DFT results

DFT-HSE06 gives the (001) surface of K2MgH4 (I4/mmm) (13.4 Å film) a calculated Eg^dir of 3.517 eV. r2SCAN+D4+SOC predicts that AgZnGaTe3 (#1) has a calculated E_gap of 0.36 eV. DFT-HSE06 predicts that a two-dimensional structure of Mo2VSe6 (#8) (layer count 2) (remark: doubtful) has a CBM depth below vacuum of 5.13 eV. DFT-HSE06 gives a thin (001)-oriented layer of Y6Ru5Ag (thickness ≈ 7 Å, indexed as {110} in the underlying cubic cell, Rh substituted for the outermost Ru) (remark: doubtful) a DOS near EF (about ±0.2 eV) of 0.504 states/eV per atom. PBEsol+DMFT gives Ni3P (001) (#63) (6.6 Å slab) a long-time d-shell moment in the paramagnet (maximum over sites) of 0.084 μ_B, a maximum instantaneous local moment of a d shell of 1.001 μ_B and a quasiparticle mass renormalization of 1.437. DFT-r2SCAN predicts that a S-on-Cl substitution in Rb2NbCl6 (#225) (1 in every 24 substituted) has a DOS near EF (about ±0.4 eV) of 0.697 states/eV per atom. BEEF-vdW gives SnReS3Se (C2/m) an atomic volume of 23.3 A^3/atom. r2SCAN+rVV10 predicts that a neutral native Co interstitial in SrCoAsO6 (#149) (27-atom cell, chemical potentials of the pure elements) has a defect formation energy of -4.41 eV. v2-sregTM gives a Lu-on-Nb substitution in L10 NbIr (12.5% Lu-doped) a DOS near EF (about ±0.4 eV) of 0.750 states/eV per atom. rev-vdW-DF2 gives Fe substituting for Ge in GeSb2Te4 (R3m) (1 in 4) a calculated HOMO-LUMO energy gap ΔEHL of 0.000 eV. vdW-DF2 gives SrAuP (11-20) (#187) (10.6 Å slab) (remark: doubtful) a work function of 3.22 eV. DFT-r2SCAN predicts that a Cl-on-Te substitution (next to 6 Te) in PbTe3 (#129) (1 in every 24 substituted) (remark: doubtful) has a ΔE_sub of -0.66 eV. DFT-PBEsol predicts that TiV3Cr8 (P-4m2) has an atomic volume of 12.3 A^3/atom. HSE03 predicts that a thin (110)-oriented layer of ZrNi2Ga (thickness ≈ 8 Å, Al substituted for the outermost Ga) has a DOS near EF (about ±0.2 eV) of 0.419 states/eV per atom. MS-PBEl gives BaIn2Te4 (#125) (remark: doubtful: it includes the strain energy of another functional's geometry) a formation enthalpy of -0.84 eV per atom. DFT-r2SCAN predicts that an In-on-W substitution in SrWO4 (#15) (1 in every 4 substituted) has an a-axis lattice constant of 7.799 Å, a b lattice parameter of 11.90 Å, a c-axis length of 5.561 Å, an average of the 4 shortest interatomic distances from the doping site of 2.064 Å and a ΔV/V (per-atom volumes) of 1.001 %. DFT-r2SCAN predicts that Cu2SiTe3 (100) (#44) (4.2 Å slab) has a mean distance to the closest neighbouring atom of 2.467 Å, a film thickness t from the outermost nuclear positions of 2.705 Å and a minimum atomic pair distance r_min of 2.434 Å. DFT-r2SCAN gives Nb6CrGa2 (#157) a DOS near EF (about ±0.4 eV) of 0.784 states/eV per atom. DFT-PBEsol predicts that La5PSe4 (110) (#139) (9.0 Å slab) has a surface energy γ of 0.59 J/m2. DFT-PBEsol gives the neutral O interstitial in UPS (#129) (periodic cell with 24 atoms) a DOS near EF (about ±0.4 eV) of 1.551 states/eV per atom, a spin polarization near the Fermi level of 61.22 %, a total magnetization of the cell of 16.02 μ_B and a largest on-site spin moment of 1.823 μ_B. PBEsol+DMFT gives Zn substituting for Al (next to 6 Al, 4 Co and 4 Cu) in RuCoCu2Al4 (P4mm) (1 in 16) a long-time d-shell moment in the paramagnet (maximum over sites) of 0.199 μ_B and a maximum instantaneous local moment of a d shell of 1.345 μ_B. MACE-MPA-0 (machine-learned potential) gives a neutral vacancy on the Te sublattice (5-fold site) in Sr2HfTe4 (#55) (28-atom cell, chemical potentials of the pure elements) a defect formation energy of 2.93 eV. DFT-HSE06 gives a Mn-on-Cu substitution in Ti3Ru2Cu (#123) (1 in every 4 substituted) a ΔE_sub of 0.69 eV. DFT-PBEsol gives Na substituting for K in KH4F5 (I41/a) (1 in 4) a calculated largest Eg near the Fermi energy of 7.497 eV and a calculated HOMO-LUMO energy gap ΔEHL of 7.497 eV. DFT-r2SCAN predicts that a neutral Pd vacancy in Ca2Pd3Ag (R-3m) (24-atom cell, from the pure elements) has a defect formation energy of 1.91 eV. DFT-r2SCAN gives As substituting for Ge (next to 3 Ge and 1 Si) in SiGe (Cmc21) (1 in 18) an a-axis lattice constant of 3.944 Å, a b lattice parameter of 10.91 Å, a c-axis length of 12.83 Å, an average of the 4 shortest interatomic distances from the doping site of 2.484 Å and a ΔV/V (per-atom volumes) of 0.155 %. SOGGA predicts that a neutral vacancy on the S sublattice (site 2 of 5) in Pb7S5SeTe (#44) (periodic cell with 28 atoms) has a calculated HOMO-LUMO energy gap ΔEHL of 0.000 eV. DFT-PBEsol gives SrGaTaO5 (#15) a polycrystalline transverse sound velocity of 2.786 km/s and a θD from elastic constants of 388.7 K. SevenNet-l3i5+D3(BJ) (machine-learned potential) gives a neutral Y vacancy (next to 6 Sb) in Y4Sb3Bi (Pm-3m) (32-atom cell, from the pure elements) a defect formation energy of 4.13 eV. MEAM (force field) gives Ti2Ni (010) (#63) (8.6 Å slab) a surface energy γ of 2.46 J/m2. DFT-r2SCAN predicts that a B-on-C substitution in TaMoCN (#164) (1 in every 8 substituted) has a DOS near EF (about ±0.4 eV) of 0.300 states/eV per atom. DFT-r2SCAN gives a neutral vacancy on the Nb sublattice in Nb2W3Mo2 (#166) (periodic cell with 28 atoms) a mean outward NN displacement Δr around the defect of -0.031 Å and a maximum change in position of a host atom of 0.059 Å.